r²SCAN gives K3RuCl2F6 (P-3m1) a formation energy of -2.3 eV atom⁻¹. r²SCAN predicts that monoclinic intermetallic Y4PdPt5 (C2/m) has a minimum Pd–Pt interatomic distance of 2.78 Å, a smallest platinum–platinum separation d_min of 2.80 Å and a minimum Y–Pt interatomic distance of 2.82 Å. r²SCAN gives ScIn2Sn (P4/mmm) a compression modulus of 65 GPa. r²SCAN gives orthorhombic intermetallic Y3Ni3Zn8 (Immm) a plasma frequency ωp of 3.72 eV, a vF,rms of 4.35 ×10⁵ m/s, a product of resistivity and mean free path of 16.2 ×10⁻¹⁶ Ω m², a lowest plasma frequency ωp of 2.92 eV, a largest principal plasma frequency of 4.47 eV and a product of resistivity and electron mean free path along the most favourable axis of 11.2 ×10⁻¹⁶ Ω m². r2SCAN+rVV10 shifted to the HSE06 gap gives monoclinic Cs3LaNd2Se6 (cesium lanthanum neodymium selenide) (C2/m) (remark: 4f levels left out) a direct absorption onset at α = 1 μm⁻¹ of 3.13 eV, a calculated absorption onset relative to the band gap of 0.44 eV, a direct absorption onset at α = 10 μm⁻¹ of 3.26 eV, a direct optical absorption coefficient α at λ = 589 nm of 0.00 per μm and a photovoltaic efficiency limit of a 0.5 μm film from direct optical transitions of 2.8 %. r2SCAN+U gives triclinic K2Co(H2P2O7)2·2H2O (P-1) an elastic stiffness C44 of 12.3 GPa, an elastic stiffness C55 of 8.3 GPa, an elastic stiffness C66 of 9.4 GPa, an elastic stiffness C14 of 0.6 GPa, an elastic stiffness C15 of 2.8 GPa and an elastic stiffness C16 of 6.6 GPa. r2SCAN+rVV10 predicts that CIF3 (Cmce) has a conduction-band effective mass along a of 4.9 m_e, an electron effective mass along the b axis of 5.9 m_e and an electron effective mass along c of 28 m_e. r²SCAN predicts that orthorhombic LaNi2Ge (lanthanum nickel germanide) (Pmma) has an average QTAIM charge of La of 1.44 e, an average QTAIM charge of Ni of -0.36 e and an average QTAIM charge of Ge of -0.72 e.